DFT results

| compound | space group | system | theory | remark | result |
|---|---|---|---|---|---|
| Ga-Zn-O in the amorphous phase (Ga:Zn at. ratio 2:1) | - | O atom (bonded to 1 Ga and 2 Zn; 2.70 Å from the defect) at interstitial H (charge -1; as H on metal; nearest metals Zn at 1.6 Å, Zn at 1.7 Å, Zn at 2.4 Å, Zn at 2.8 Å and Ga at 3.5 Å) | HSE06 on r2SCAN geometries | such values missed their lab check; a learned potential made the glass; usually not the lowest form at this charge; includes a lasting rearrangement of the glass; the sign means little, as η is near 1 | ¹⁷O quadrupolar coupling constant C_Q -3.65 MHz |
| Al/Ru(0001) (single adatom) | - | - | GGA-PBEsol | the same calculation in r2SCAN+rVV10 missed its lab check on barriers | activation energy for adatom hopping along the easiest direction 0.180 eV |
| anion dissociation (CH2(SiCl3)2⁻ → SiCl3CH2SiCl2 + Cl⁻, gas phase) | - | parent molecule: bis(trichlorosilyl)methane | ωB97M-V//ωB97X-D3(BJ) | not checked against measurements | 0 K dissociation energy 1.91 eV |
| Y3Ir | Pnma | r2SCAN structure, axes c < a < b | GGA-PBEsol | - | ⟨v_F⟩ 1.75 ×10⁵ m/s |
| amorphous SiO2 with 4.1 OH per nm² | - | HfCl4 adsorbed on a full inhibitor layer of acetic acid (bound by AcOH + OH* → C2H3O2* + H2O; 3.4 per nm²), 1.45 nm² cell | rev-vdW-DF2//r2SCAN+rVV10 | not checked against measurements; one patch of a glass that a learned potential made; the slab has a lower form | molecular adsorption energy (negative if bound) -1.12 eV |
| uncovered monoclinic HfO2 (001) | - | etch step Cl2(g) → Cl (on 1 Hf and 1 O) + Cl (on 2 Hf) (Cl2 breaking its Cl-Cl bond), 1.06 nm² cell | RPBE//r2SCAN+rVV10 | not checked against measurements; the surface is metastable, as it has a lower form | adsorption energy before reaction (negative if bound) -0.11 eV; reaction energy from the separated reactants to the product -0.59 eV |
| amorphous 2:3:1 indium-gallium-zinc oxide | - | O atom (bonded to 2 Ga and 1 Zn; 2.31 Å from the defect) at an O vacancy (charge 0; the missing O was bonded to 1 In and 3 Ga; nearest metals In at 1.8 Å, Ga at 2.0 Å, Ga at 2.3 Å, Ga at 2.3 Å and Zn at 3.5 Å) | HSE06 on r2SCAN geometries | such values missed their lab check; a learned potential made the glass | ¹⁷O quadrupolar coupling constant C_Q 5.47 MHz |
| S–Cd pair (neutral atoms, isolated) | - | lowest electronic state found, head-on collision, by centre-of-mass energy | scalar-relativistic r2SCAN | not checked against measurements | r_min at 1000 eV 0.562 Å; r_min at 3000 eV 0.382 Å |